Simulation summary

formula; symmetry; case; theory; remark; result
Si5CGe4; I-4m2; +1% biaxial strain in the (001) plane; DFT (PBE); -; strain perpendicular to the (001) plane -0.720 %
GeSc2Te4; -; two-dimensional structure, biaxial strain ε∥ = +2.4%; optB88-vdW; doubtful; E_vac − EF 5.04 eV